DFT results

Ca$_3$BO$_3$P [No. 194] | r²SCAN | distance to the next valence band 0.00 eV
beta-ZrSi | r²SCAN | bulk modulus 150 GPa
BiY$_6$Sb$_2$Se$_3$ [No. 12] | r2SCAN+rVV10 | mean Bader basin volume (Y) 16.6 Å³ | mean Bader basin volume (Bi) 41.3 Å³ | mean Bader basin volume (Sb) 40.4 Å³ | mean Bader basin volume (Se) 33.3 Å³
Pd$_3$NiTi$_2$ZrAs$_4$ [No. 6] | r²SCAN | quadrupole coupling size (Ni) 11.9 MHz | highest NQR line (Ni) 5.96 MHz
Y2InCl7 [Pnma] | r2SCAN+rVV10 | mean electron mass 1.70 electron masses
Pt$_2$RuY$_5$ [No. 55] | r²SCAN | electrons per atom (filled shells, Y 4d) 2.0 | band centre from the Fermi level (filled shells, Y 4d) -2.17 eV | electrons per atom (filled shells, Ru 4d) 7.6 | band centre from the Fermi level (filled shells, Ru 4d) -2.09 eV | electrons per atom (filled shells, Pt 5d) 9.0 | band centre from the Fermi level (filled shells, Pt 5d) -3.51 eV
Gd2USe5 [Pnma] | r²SCAN | electron density of states mass 2.1 m_e | effective density of conduction states at 300 K 7.5e+19 per cm³ | distance to the next conduction band of its spin 0.23 eV | hole mass 2.0 m_e | hole density of states mass 3.1 m_e | effective density of valence states at 300 K 1.4e+20 per cm³
ErIn3Te6Y2 [C2/m, #12] | r2SCAN+rVV10 | volume 33 Å³ per atom